Calculations on polar orthorhombic (Pca21) ZrO2 with Gd on 6.25% of the cation sites and compensating vacancies on 1.56% of the O sites ((111) film at +2% biaxial strain, one quasi-random Zr30Gd2O63 cell, lowest unconstrained path found for polarization reversal in 32 formula units) with r2SCAN meta-GGA (remark: not checked against measurements) yield a ferroelectric switching energy barrier of 1.7 meV per formula unit.
Calculations on Ce-substituted Pca2₁ ZrO2, 6.25% of cation sites (uniform cation-plane-crossing switching path through Pbcm (oxygen crosses), (001) film, ε_biax = 0%, one quasirandom Zr30Ce2O64 cell) with DFT-LDA (remark: not checked against measurements) yield a ferroelectric switching energy barrier of 134.2 meV per formula unit, an energy offset of the reversed-polarization state from the starting state, without dopant migration of -0.2 meV per formula unit and a c-axis spontaneous polarization, half the polarization change on switching of 68.5 μC cm⁻².
With DFT (PBEsol), we obtain for polar orthorhombic (Pca21) ZrO2 with Ca on 3.12% of the cation sites and compensating vacancies on 1.56% of the O sites ((001) film, in-plane biaxial strain -1%, a single quasi-random Zr31CaO63 configuration, best (lowest) unconstrained path found for reversing P in 32 f.u.) (remark: not checked against measurements) a ferroelectric switching energy barrier of 26.0 meV per formula unit.
With DFT (PBEsol), we obtain for polar orthorhombic (Pca21) Hf0.5Zr0.5O2 with Lu on 12.5% of the cation sites and Nb on 12.5% of the cation sites (stress-free, one quasi-random Hf12Zr12Lu4Nb4O64 cell, uniform polarization reversal through the tetragonal structure) (remark: not checked against measurements) a ferroelectric switching energy barrier of 43.9 meV per formula unit, an energy offset of the reversed-polarization state from the starting state, without dopant migration of -2.6 meV per formula unit and a c-axis spontaneous polarization, half the polarization change on switching of 54.7 μC cm⁻².